First-principles data

PBE predicts that a GeSi$_{3}$C$_{3}$Sn(11$\bar{2}$0) slab (#156) (5.1 Å thick layer) has a surface energy per unit area of 1.01 J/m2.
PET-OMat-S (machine-learned potential) predicts that the (100) surface of GaSb (I-4m2) (16.3 Å film) has a surface energy per unit area of 0.23 J/m2.
PET-MAD-S 1.6 (machine-learned potential) predicts that a TaZrB$_{2}$(10$\bar{1}$0) slab (#166) (3.9 Å thick layer) has a surface energy per unit area of 2.80 J/m2.
LDA predicts that the (010) surface of Pt3S2Se4 (C2/m) (22.2 Å film) (remark: doubtful: it includes the strain energy of another functional's geometry) has a surface energy per unit area of 1.38 J/m2.
WC gives a (110)-oriented surface of sphalerite (ZnS) (5.7 Å thick layer) (remark: doubtful: it includes the strain energy of another functional's geometry) a surface energy per unit area of 0.55 J/m2.
WC gives an ordered PbS$_{0.5}$Se$_{0.5}$(100) slab (#129) (8.5 Å thick layer) (remark: doubtful: it includes the strain energy of another functional's geometry) a surface energy per unit area of 0.33 J/m2.
PBE gives a Si$_{2}$CGe(100) slab (#31) (8.6 Å thick layer) a surface energy per unit area of 0.98 J/m2.
PBE gives a CuAu$_{6}$(11$\bar{2}$0) slab (#166) (7.3 Å thick layer) a surface energy per unit area of 0.97 J/m2.
LDA predicts that the (0001) surface of Pd3Zn (P63/mmc) (6.8 Å film) (remark: doubtful: it includes the strain energy of another functional's geometry) has a surface energy per unit area of 1.74 J/m2.
PBE predicts that an ordered W$_{0.25}$Mo$_{0.75}$(0001) slab (#166) (3.6 Å thick layer) (remark: doubtful: it includes the strain energy of another functional's geometry) has a surface energy per unit area of 3.13 J/m2.
PBEsol gives a CaC$_{2}$(001) slab (#139) (9.5 Å thick layer) a surface energy per unit area of 0.72 J/m2.
SevenNet-0 (machine-learned potential) gives a bcc In(001) slab (5.7 Å thick layer) a surface energy per unit area of 0.30 J/m2. Measurements on In (I4/mmm) find a mean surface energy of 0.63 J/m² (generally measured just below melting point).
CHGNet 0.3.0 (machine-learned potential) predicts that a rutile MoO$_{2}$(100) slab (#136) (4.6 Å thick layer) has a surface energy per unit area of 0.88 J/m2.
r2SCAN gives an ordered Ta$_{0.5}$Nb$_{0.5}$As$_{2}$(010) slab (#8) (8.4 Å thick layer) a surface energy per unit area of 1.71 J/m2.
r2SCAN predicts that the (10-11) surface of Sn4As3 (R-3m) (3.5 Å film) (remark: doubtful: it includes the strain energy of another functional's geometry) has a surface energy per unit area of 0.56 J/m2.
PBE gives an InN(10$\bar{1}$0) slab (9.3 Å thick layer) a surface energy per unit area of 1.17 J/m2.
rigid-ion Morse (force field) predicts that a SnMg$_{2}$O$_{4}$(100) slab (#55) (7.8 Å thick layer) has a surface energy per unit area of 1.72 J/m2.
vdW-DF-cx predicts that an Al$_{2}$NiRu(110) slab (#123) (6.4 Å thick layer) (remark: doubtful: it includes the strain energy of another functional's geometry) has a surface energy per unit area of 2.44 J/m2.
PBEsol predicts that a VSe(10$\bar{1}$0) slab (#194) (15.8 Å thick layer) has a surface energy per unit area of 0.81 J/m2.
PBEsol predicts that the (010) surface of Mg3ZnO4 (C2/m) (6.0 Å film) has a surface energy per unit area of 2.06 J/m2.
PBE predicts that the (100) surface of TaWO4 (Cmmm) (10.5 Å film) (remark: doubtful: it includes the strain energy of another functional's geometry) has a surface energy per unit area of 1.45 J/m2.
PBEsol gives the (100) surface of SiO2 (Pna21) (10.2 Å film) a surface energy per unit area of 2.05 J/m2. In experiments on SiO2 (amorphous), the mean surface energy is 0.26 J/m² (296 K, total surface energy, anhydrous, heat of solution).
PBEsol gives a Pd(111) slab (8.9 Å thick layer) a surface energy per unit area of 1.68 J/m2. Experiment gives Pd (fcc, Fm-3m) a mean surface energy of 2.1 J/m².
PW91 gives a NiAs-type VP(10$\bar{1}$0) slab (10.7 Å thick layer) (remark: doubtful: it includes the strain energy of another functional's geometry) a surface energy per unit area of 1.69 J/m2.
PBEsol gives the (010) surface of PdAuSn8 (C222) (11.5 Å film) a surface energy per unit area of 0.46 J/m2.
r2SCAN+SOC predicts that a CuZrHf(100) slab (#107) (4.7 Å thick layer) (remark: doubtful: it includes the strain energy of another functional's geometry) has a surface energy per unit area of 2.10 J/m2.
WC gives the (100) surface of Ga3PAs2 (Pmn21) (7.9 Å film) (remark: doubtful: it includes the strain energy of another functional's geometry) a surface energy per unit area of 0.71 J/m2.
rev-vdW-DF2 predicts that a Ga$_{4}$Pt(110) slab (#68) (10.1 Å thick layer) (remark: doubtful: it includes the strain energy of another functional's geometry) has a surface energy per unit area of 0.87 J/m2.
PBEsol predicts that an InAuTe$_{2}$(11$\bar{2}$0) slab (#160) (4.5 Å thick layer) has a surface energy per unit area of 0.16 J/m2.
PET-MAD-S 1.6 (machine-learned potential) gives a Sn$_{2}$AgLi$_{2}$(001) slab (#141) (9.9 Å thick layer) a surface energy per unit area of 1.11 J/m2.
PBE gives a PbCdO$_{2}$(010) slab (#11) (6.0 Å thick layer) (remark: doubtful: it includes the strain energy of another functional's geometry) a surface energy per unit area of 0.35 J/m2.
rev-vdW-DF2 gives a SnCa$_{2}$(001) slab (#62) (14.4 Å thick layer) (remark: doubtful: it includes the strain energy of another functional's geometry) a surface energy per unit area of 1.06 J/m2.